First-principles data

1. CsP4F13 (I-4): PBEsol (remark: doubtful) volume per atom 17.9 Å3/atom
2. ordered ZnS0.875Se0.125 (No. 42): rev-vdW-DF2 volume per atom 19.0 Å3/atom
3. TiCo2Ni (No. 123): optB88-vdW volume per atom 11.6 Å3/atom
4. Bi2TeI (No. 166), (0001) biaxial strain, ε = -1.5%: CHGNet 0.3.0+D3(BJ) (machine-learned potential) strain energy per atom 0.706 meV atom⁻¹, ⟨σ∥⟩ (tension positive) -0.199 GPa
5. Y3Sc4N7 (No. 160): PBE calculated band gap 0.00 eV
6. In3P2As (No. 21), under uniaxial strain of +1.5% in the [010] direction: PBE strain energy per atom 1.023 meV atom⁻¹, uniaxial normal stress (compression negative) 0.792 GPa
7. CdZnSeTe (No. 160), under uniaxial strain of +0.5% in the [1-100] direction: Stillinger-Weber (force field) frequency of the lowest Γ-point optical mode (negative values denote imaginary frequencies) 68.85 cm^-1
8. ordered Cd0.75Hg0.25S (No. 156), under uniaxial strain of -2% in the [11-20] direction: MACE-MPA-0+D3(BJ) (machine-learned potential) strain energy per atom 1.109 meV atom⁻¹, uniaxial normal stress (compression negative) -0.726 GPa